Calculated properties

Formula, Symmetry, Case, Functional, Remark, Surface energy [J/m²]
MgScCu₂Ga₂ (11-20), "P-3m1, No. 164", 10.6 Å thick film, HSE06, doubtful: it includes the strain energy of another functional's geometry, 1.41